formula, symmetry, case, theory, remark, calculated band gap [eV]
Sc4RhInGa2, R-3m, "(10-10) surface, d_slab = 6.8 Å", HSE06, -, 0.00
NaCaClBr2, Cmcm, "(100) surface, d_slab = 8.2 Å", SCAN+rVV10, -, 4.17
CaCuBi, F-43m, "(110) surface, d_slab = 4.7 Å", PBEsol, doubtful: the gap is so narrow that the bands may be crossed or inverted, 0.09
Ba6CaMg, I4/mmm, "(100) surface, d_slab = 6.4 Å", HSE06, -, 0.00